Simulation summary

NiSc (space group Pm-3m), +3% biaxial strain in the (001) plane, other dimensions held by DFT (r2SCAN) (remark: without LO-TO splitting) => highest phonon wavenumber at q = 0 (without LO–TO splitting) 182 cm-1
W2C (space group Pnnm) by DFT (PBE) => computed band-gap energy 0.00 eV [lab value: W2C (orthorhombic, Pbcn): band gap = 0 eV (metallic, no gap)]
Ga2SeS, nanosheet, -1% biaxial strain in its plane by revPBE (remark: doubtful) => EA 3.71 eV
HfSiO4 (space group I-4m2), -0.75% biaxial strain in the (001) plane by SevenNet-l3i5 (machine-learned potential) => strain-induced change in total energy 1.165 meV/atom, average in-plane normal stress (+ tensile, − compressive) -2.168 GPa
CoB (space group Pnma), +2.4% uniaxial strain along [010] by DFT (PBE) (remark: doubtful) => near-Fermi-level density of states (DOS, window half-width ≈ 0.2 eV) 0.183 states/eV per atom
6H-ZnSe (space group P63mc), started as P63mc by DFT (PBEsol) => computed minimum vertical band gap 1.245 eV [lab value: ZnSe (zincblende, F-43m): band gap = 2.7 eV (298 K)]
RuNi3GeSi3 (space group R3) by DFT-LDA => near-Fermi-level density of states (DOS, window half-width ≈ 0.2 eV) 0.346 states/eV per atom
Ga3PAs2 (space group Cc), +2.25% biaxial strain in the (010) plane by DFT (PBEsol) => average volume per atom 22.5 Å³/atom